[CHGNet 0.3.0 (machine-learned potential)] triclinic CoMn2NbO6 (P1): volume = 11.5 Å³ per atom
[DFT-HSE06] cubic Ag4HF3 (Pm-3m): theoretical smallest direct gap = 2.009 eV
[DFT-r2SCAN] tetragonal BaRu2SbP (I4mm), in the BaRu2AsP lattice: bulk modulus = 108 GPa
[GAM] NaIn2I3 (Immm): transverse speed of sound in a polycrystal = 1.159 km/s, elastic Debye temperature = 108.7 K
[DFT (LDA)] triclinic Rb2TeSeS4 (P1), +2.4% [001] uniaxial strain, lateral dimensions fixed: theoretical band gap = 1.18 eV
[SevenNet-l3i5 (machine-learned potential)] CaAu2Sn7 (I4/mmm), +1.5% uniaxial strain along [001]: volume = 26.9 Å³ per atom
[DFT-PBEsol] anti-La2O3-type magnesium nitride, under biaxial strain of +3% in the (11-20) plane: hole mass (harmonic mean over directions) = 0.360 m_e, energy relative to the unstrained cell = 11.48 meV/atom, mean in-plane stress, positive in tension = 5.489 GPa
[WC] orthorhombic BeMg3Se2Te2 (Pmm2) (remark: doubtful): hole mass (harmonic mean over directions) = 0.642 m_e
[PBEsol+DMFT] tetragonal PrTiGe (P4/nmm) (remark: 4f levels left out): theoretical band gap = 0.00 eV
[DFT-r2SCAN] L10 MnGa, uniaxial strain ε = +2% along [110] (remark: not the ground state): density of states within about 0.4 eV of the Fermi level = 0.755 states/eV per atom, largest spin moment on one atom = 2.812 μB
[DFT-r2SCAN] monoclinic HfZrMo4O16 (C2), at 5 GPa: longest distance from Hf to its first shell of neighbours = 2.236 Å, change in volume = -4.563 %
[DFT-r2SCAN] CdPb5O6, sheet, in the CdSn5O6 lattice: mean distance to the nearest neighbour = 2.226 Å, height between the outermost atoms = 2.589 Å, mean distance from the Pb site to its 4 nearest neighbours = 2.294 Å
[DFT-HSE06] triclinic MgLiCuSiSTe3 (P1): theoretical band gap = 2.06 eV
[SevenNet-0 (machine-learned potential)] trigonal CsScMgF6 (P312): volume = 19.1 Å³ per atom
[DFT-PBEsol] monoclinic CaPdGa (P2_1/c), under biaxial strain of +1% in the (100) plane: theoretical band gap = 0.00 eV
[rVV10] monoclinic C5FeS5 (C2/c), at 6 GPa: mean electron mass = 4.62 electron masses
[DFT-PBEsol] tetragonal BaSrCo4C4 (I422) (remark: without LO-TO splitting): top optical phonon = 921 cm⁻¹
[DFT-HSE06] monoclinic K4AuCuAsP (Cm), at 1 GPa: longest distance from K to its first shell of neighbours = 4.080 Å, change in volume = -3.933 %
[PET-MAD-S 1.6 (machine-learned potential)] tetragonal CuGa2Te4 (P-42m): volume = 29.5 Å³ per atom
[HISS] triclinic Nb3VAu2 (P1): density of states within about 0.4 eV of the Fermi level = 0.496 states/eV per atom
[rVV10] monoclinic GeFBr (P2_1/m), in the SnFBr lattice: hole mass (harmonic mean over directions) = 0.850 m_e
[DFT-PBEsol] rhombohedral SrMg2Sb2O8 (R-3), under biaxial strain of +0.75% in the (0001) plane: volume = 13.3 Å³ per atom
[DFT-PBEsol] rhombohedral MgCd3Te4 (R3m): mean electron mass = 0.08 electron masses
[DFT-PBEsol] tetragonal IrGa4Al (I4/mcm), under biaxial strain of -3.6% in the (001) plane: density of states within about 0.4 eV of the Fermi level = 0.364 states/eV per atom, energy relative to the unstrained cell = 23.68 meV/atom, mean in-plane stress, positive in tension = -7.066 GPa
[DFT-HSE06] Hf3Rh2AuAl3 (P-62m): theoretical band gap = 0.00 eV
[DFT (LDA)] triclinic Pt4SeS5Te2 (P1) (remark: doubtful: it includes the strain energy of another functional's geometry): energy of formation = -0.41 eV per atom
[HSE06+D3(BJ)] monoclinic CuP2VS6 (P2/c) (remark: not the ground state): largest spin moment on one atom = 1.904 μB
[vdW-DF3-opt2] monoclinic CdTeSe2 (C2/m): density of states within about 0.2 eV of the Fermi level = 0.154 states/eV per atom
[vdW-DF2] tetragonal Au2AlBSe4 (I-4): energy of formation = -0.24 eV per atom
[r2SCAN+D3(BJ)] rhombohedral HfOI2 (R3m): volume = 23.8 Å³ per atom
[DFT-HSE06] MgHg2Be2Se5 (I-4m2): theoretical smallest direct gap = 1.705 eV
[PET-OMat-S (machine-learned potential)] orthorhombic Cu2GaBSe4 (Ama2): bulk modulus = 69 GPa